DFT results

PBEsol on HSE06 geometries run on 4H-silicon carbide, C self-interstitial next to a Si-on-C antisite, 4H polytype, charge +1, spin 1/2, on the quasi-cubic site of C, about Cs symmetry, nucleus: Si with 4 C at 1.85 to 1.88 Å, 2.76 Å from the atom with the most spin, mean of 2 alike (remark: this charge is never the stable one; the isotropic part lacks core polarization) finished: A_iso(²⁹Si) = -85.6 MHz, axial spin-dipolar term b of the ²⁹Si A-tensor (A∥ = a_iso + 2b) = -7.93 MHz
DD-PBE0 on HSE06 geometries run on Si (silicon), substitutional Ga next to substitutional Au, charge 0, spin 1, about C3v symmetry, nucleus: Si with 4 Si at 2.35 to 2.36 Å, 7.72 Å from the atom with the most spin, mean of 6 alike (remark: the ground state is unsure; the isotropic part lacks core polarization) finished: A_iso(²⁹Si) = -2.91 MHz, axial spin-dipolar term b of the ²⁹Si A-tensor (A∥ = a_iso + 2b) = -0.99 MHz
PBEsol on HSE06 geometries run on low quartz (silica), Os-for-Si substitution, charge +2, spin 1, about C2 symmetry, nucleus: Si with 4 O at 1.58 to 1.72 Å, 3.27 Å from the atom with the most spin, mean of 2 alike (remark: the ground state is unsure; the isotropic part lacks core polarization) finished: A_iso(²⁹Si) = -5.86 MHz, axial spin-dipolar term b of the ²⁹Si A-tensor (A∥ = a_iso + 2b) = -0.99 MHz